{"compound": "tetragonal Rb2PdF5", "space_group": "P4/mmm, No. 123", "system": "at 2.5 gigapascals", "method": "r2SCAN", "remark": "without LO-TO splitting", "highest phonon wavenumber at q = 0 (without LO–TO splitting) [1/cm]": 549}
{"compound": "stannite Cu2HgGeS4", "space_group": "I-42m, No. 121", "system": "-2.25% strain applied along the [110] axis", "method": "PBEsol", "remark": "doubtful: the gap is so narrow that the bands may be crossed or inverted", "theoretical band gap [eV]": 0.1, "experiment": "unstrained Cu2HgGeS4 (high-temperature orthorhombic, Pmn21): band gap 1.6 eV"}
{"compound": "GeSi7", "space_group": "Cmm2", "method": "PET-OMAD-S (machine-learned potential)", "bulk modulus [GPa]": 79}
{"compound": "tetragonal Au2Cu2InSn", "space_group": "I4mm, No. 107", "method": "MACE-MPA-0 (machine-learned potential)", "remark": "without LO-TO splitting", "highest phonon wavenumber at q = 0 (without LO–TO splitting) [1/cm]": 161}
{"compound": "tetragonal Ti4IrRh", "space_group": "P4/mmm, No. 123", "method": "vdW-DF2", "theoretical band gap [eV]": 0.0}
{"compound": "tetragonal LaCu2Zn2", "space_group": "I4/mmm, No. 139", "system": "(110) biaxial strain, ε∥ = +3%, ε⊥ = 0", "method": "PET-OMAD-S (machine-learned potential)", "softest optical mode frequency at q = 0 (negative if unstable) [1/cm]": 81.80}
{"compound": "tetragonal KSrSb", "space_group": "P4/nmm, No. 129", "method": "r2SCAN", "enthalpy of formation [eV/atom]": -0.9}
{"compound": "rhombohedral VSe2", "space_group": "R3m, No. 160", "system": "at 2 gigapascals", "method": "HSE06+D3(BJ)", "V/N [Å³ per atom]": 18}